Computed values

[r²SCAN] Pd₅Cu (P4/mmm): lowest optical phonon frequency at Γ (imaginary shown as negative) = 72.07 1/cm
[HSE] L12 Ag₃In, +1.12% shear strain between [001] and [110]: lowest optical phonon frequency at Γ (imaginary shown as negative) = 90.71 1/cm
[GGA-PBEsol] AlBN₂ (Pmn2₁), -1.5% biaxial strain in the (001) plane: lowest optical phonon frequency at Γ (imaginary shown as negative) = 269.6 1/cm, mean κ_lat (T = 300 K) = 101.7 W/mK, isotopically pure lattice thermal conductivity κ_pure at 300 K, averaged over x, y and z = 104.3 W/mK
[HSE] InAlSb2 (R3m), -0.8% uniaxial strain along [11-20]: lowest optical phonon frequency at Γ (imaginary shown as negative) = 32.53 1/cm
[PET-OMat-S (machine-learned potential)] BaSrZnSb₂ (Cmc2₁): lowest optical phonon frequency at Γ (imaginary shown as negative) = 49.24 1/cm, mean κ_lat (T = 300 K) = 1.062 W/mK, isotopically pure lattice thermal conductivity κ_pure at 300 K, averaged over x, y and z = 1.064 W/mK
[GGA-PBEsol] Ba₃Sc₂Cu₂O₅Se₂ (I4/mmm): lowest optical phonon frequency at Γ (imaginary shown as negative) = 16.75 1/cm, mean clamped-ion dielectric constant = 6.426, long-wavelength index of refraction (isotropic average) = 2.535
[BEEF-vdW] Ti₃Au (P4/mmm): lowest optical phonon frequency at Γ (imaginary shown as negative) = 98.41 1/cm
[PET-MAD-S 1.6 (machine-learned potential)] Zn₂SnSiP₄ (I-4): lowest optical phonon frequency at Γ (imaginary shown as negative) = 95.52 1/cm, mean κ_lat (T = 300 K) = 23.43 W/mK, κ_L (⊥ c, 300 K) = 24.34 W/mK, lattice thermal conductivity parallel to c (300 K) = 21.60 W/mK, isotopically pure lattice thermal conductivity κ_pure at 300 K, averaged over x, y and z = 24.73 W/mK